InAl3P2Sb2 (space group P-4m2, #115) by DFT-PBEsol → C13 48.45 GPa, C33 91.91 GPa, C44 41.56 GPa, isotropic Poisson ratio (VRH) 0.280, Vickers hardness H_V from an empirical formula 4.947 GPa, longitudinal sound velocity v_l (polycrystalline) 5.154 km/s
Ca2OTe (space group P4/nmm, #129) by DFT (LDA) → C13 21.24 GPa, C33 115.8 GPa, C44 20.98 GPa, isotropic Poisson ratio (VRH) 0.343
Cd2Zn2SSe3 (space group P3m1, #156) by DFT-PBEsol → C13 40.82 GPa, C33 110.2 GPa, C44 16.33 GPa, isotropic Poisson ratio (VRH) 0.348, longitudinal sound velocity v_l (polycrystalline) 4.035 km/s, transverse elastic wave velocity in the polycrystal 1.947 km/s
Ba4CaSe5 (space group R-3m, #166) by optB88-vdW → C13 28.17 GPa, C33 64.79 GPa, C44 32.68 GPa, isotropic Poisson ratio (VRH) 0.247, longitudinal sound velocity v_l (polycrystalline) 3.927 km/s, transverse elastic wave velocity in the polycrystal 2.276 km/s
AlGeTe2 (space group R-3m, #166) by hybrid DFT (HSE06) → C13 40.53 GPa, C33 90.54 GPa, C44 48.39 GPa, isotropic Poisson ratio (VRH) 0.256, longitudinal sound velocity v_l (polycrystalline) 4.196 km/s, transverse elastic wave velocity in the polycrystal 2.402 km/s
Sr2AsCl (space group R-3m, #166) by BEEF-vdW → C13 15.22 GPa, C33 37.64 GPa, C44 14.65 GPa, isotropic Poisson ratio (VRH) 0.245, longitudinal sound velocity v_l (polycrystalline) 3.690 km/s, transverse elastic wave velocity in the polycrystal 2.143 km/s
RbY2InS4 (space group P-6m2, #187) by DFT-PBEsol → C13 28.15 GPa, C33 89.36 GPa, C44 25.59 GPa, isotropic Poisson ratio (VRH) 0.260, longitudinal sound velocity v_l (polycrystalline) 4.495 km/s, transverse elastic wave velocity in the polycrystal 2.559 km/s
KScTe2 (space group P63/mmc) by DFT (LDA) → C13 23.03 GPa, C33 62.76 GPa, C44 23.50 GPa, isotropic Poisson ratio (VRH) 0.255, longitudinal sound velocity v_l (polycrystalline) 3.736 km/s, transverse elastic wave velocity in the polycrystal 2.141 km/s
VMnGa (space group I4mm, #107) by hybrid DFT (HSE06) → C13 137.7 GPa, C33 272.0 GPa, C44 128.8 GPa, isotropic Poisson ratio (VRH) 0.259, longitudinal sound velocity v_l (polycrystalline) 6.729 km/s, transverse elastic wave velocity in the polycrystal 3.839 km/s
Mn3FeRh2 (space group P4/mmm, #123) by DFT-PBEsol → C13 175.1 GPa, C33 301.4 GPa, C44 143.9 GPa, maximum local spin moment 3.349 Bohr magnetons, isotropic Poisson ratio (VRH) 0.293, longitudinal sound velocity v_l (polycrystalline) 6.093 km/s
WPtCu (space group P-6m2, #187) by hybrid DFT (HSE06) → C13 115.5 GPa, C33 657.9 GPa, C44 68.35 GPa, isotropic Poisson ratio (VRH) 0.317, longitudinal sound velocity v_l (polycrystalline) 4.960 km/s, transverse elastic wave velocity in the polycrystal 2.570 km/s
Ru2AlGa (space group P4/mmm, #123) by DFT-PBEsol → C13 169.2 GPa, C33 335.1 GPa, C44 134.6 GPa, isotropic Poisson ratio (VRH) 0.288, longitudinal sound velocity v_l (polycrystalline) 6.316 km/s, transverse elastic wave velocity in the polycrystal 3.445 km/s
BaIn2Sb (space group P4mm) by DFT-PBEsol → C13 23.16 GPa, C33 40.81 GPa, C44 22.68 GPa, Drude plasma energy ħω_p averaged over directions 2.931 eV, in-plane Drude plasma frequency 3.494 eV, bare c-axis plasma frequency ω_p,c 1.167 eV
MgAl2Se4 (space group I-4, #82) by DFT-PBEsol → C13 31.00 GPa, C33 49.44 GPa, C44 29.58 GPa, isotropic Poisson ratio (VRH) 0.276, longitudinal sound velocity v_l (polycrystalline) 4.027 km/s, transverse elastic wave velocity in the polycrystal 2.241 km/s
LiK2BiBr6 (space group R3, #146) by HISS → C13 9.38 GPa, C33 15.97 GPa, C44 3.92 GPa, isotropic Poisson ratio (VRH) 0.375, longitudinal sound velocity v_l (polycrystalline) 2.275 km/s, transverse elastic wave velocity in the polycrystal 1.018 km/s
Y2PtZn (space group P4/mmm, #123) by DFT-PBEsol → C13 62.93 GPa, C33 120.3 GPa, C44 41.91 GPa, isotropic Poisson ratio (VRH) 0.306, longitudinal sound velocity v_l (polycrystalline) 4.041 km/s, transverse elastic wave velocity in the polycrystal 2.138 km/s
Cu3VSe3Te (space group R3m) by LDA+U → C13 28.57 GPa, C33 64.60 GPa, C44 25.75 GPa, isotropic Poisson ratio (VRH) 0.268, longitudinal sound velocity v_l (polycrystalline) 3.441 km/s, transverse elastic wave velocity in the polycrystal 1.936 km/s
CdIn4P4S (space group R3m, #160) by DFT-PBEsol → C13 38.85 GPa, C33 118.2 GPa, C44 24.87 GPa, isotropic Poisson ratio (VRH) 0.306, longitudinal sound velocity v_l (polycrystalline) 4.670 km/s, transverse elastic wave velocity in the polycrystal 2.468 km/s
ZnHfN2 (space group R-3m, #166) by DFT-PBEsol → C13 105.5 GPa, C33 330.4 GPa, C44 22.32 GPa, isotropic Poisson ratio (VRH) 0.378
HfPdAl2 (space group P4/mmm, #123) by DFT-PBEsol → C13 100.4 GPa, C33 191.7 GPa, C44 92.92 GPa, Drude plasma energy ħω_p averaged over directions 5.278 eV, in-plane Drude plasma frequency 5.371 eV, bare c-axis plasma frequency ω_p,c 5.086 eV
CsN3 (cesium azide) (space group P4/mmm, #123) by DFT-PBEsol → C13 11.09 GPa, C33 51.93 GPa, C44 1.53 GPa, isotropic Poisson ratio (VRH) 0.368
CdHgBe2Te4 (space group P3m1, #156) by DFT-PBEsol → C13 30.66 GPa, C33 111.5 GPa, C44 15.63 GPa, isotropic Poisson ratio (VRH) 0.316, longitudinal sound velocity v_l (polycrystalline) 3.430 km/s, transverse elastic wave velocity in the polycrystal 1.780 km/s
MgZr2Zn (space group P4mm, #99) by DFT-PBEsol → C13 62.66 GPa, C33 118.3 GPa, C44 53.78 GPa, Drude plasma energy ħω_p averaged over directions 3.952 eV, in-plane Drude plasma frequency 4.383 eV, bare c-axis plasma frequency ω_p,c 2.904 eV
MgYSn2 (space group P4/mmm, #123) by HISS → C13 43.69 GPa, C33 121.5 GPa, C44 24.19 GPa, isotropic Poisson ratio (VRH) 0.324, longitudinal sound velocity v_l (polycrystalline) 3.965 km/s, transverse elastic wave velocity in the polycrystal 2.021 km/s
La2AsTe (space group P4/mmm, #123) by DFT-PBEsol → C13 16.03 GPa, C33 173.7 GPa, C44 19.87 GPa, Drude plasma energy ħω_p averaged over directions 3.957 eV, in-plane Drude plasma frequency 3.972 eV, bare c-axis plasma frequency ω_p,c 3.928 eV
LiNiTe2 (space group R-3m) by DFT-PBEsol → C13 35.43 GPa, C33 52.33 GPa, C44 20.65 GPa, Drude plasma energy ħω_p averaged over directions 4.904 eV, in-plane Drude plasma frequency 5.351 eV, bare c-axis plasma frequency ω_p,c 3.857 eV
YScAuAg (space group P4mm) by DFT-PBEsol → C13 76.35 GPa, C33 136.0 GPa, C44 39.70 GPa, Drude plasma energy ħω_p averaged over directions 4.460 eV, in-plane Drude plasma frequency 4.907 eV, bare c-axis plasma frequency ω_p,c 3.393 eV
MgY2Au (space group P4/mmm, #123) by hybrid DFT (HSE06) → C13 39.91 GPa, C33 78.40 GPa, C44 38.45 GPa, isotropic Poisson ratio (VRH) 0.262, longitudinal sound velocity v_l (polycrystalline) 3.980 km/s, transverse elastic wave velocity in the polycrystal 2.260 km/s
LaLuCu2O2Te2 (space group P4mm, #99) by DFT-PBEsol → C13 56.73 GPa, C33 96.68 GPa, C44 8.40 GPa, isotropic Poisson ratio (VRH) 0.374
CsBaSbBr6 (space group P312) by DFT (LDA) (remark: doubtful: it relaxed to a cell whose proportions differ from the given one's by over 8%) → C13 9.63 GPa, C33 10.48 GPa, C44 4.87 GPa, isotropic Poisson ratio (VRH) 0.383, longitudinal sound velocity v_l (polycrystalline) 2.063 km/s, transverse elastic wave velocity in the polycrystal 0.898 km/s
Sc2RuNi (space group P4/mmm, #123) by DFT-PBEsol → C13 82.81 GPa, C33 239.9 GPa, C44 53.08 GPa, isotropic Poisson ratio (VRH) 0.296, longitudinal sound velocity v_l (polycrystalline) 5.807 km/s, transverse elastic wave velocity in the polycrystal 3.126 km/s
TaRhNiCu (space group I-4m2, #119) by DFT-PBEsol → C13 206.9 GPa, C33 346.9 GPa, C44 119.6 GPa, Drude plasma energy ħω_p averaged over directions 4.734 eV, in-plane Drude plasma frequency 4.149 eV, bare c-axis plasma frequency ω_p,c 5.728 eV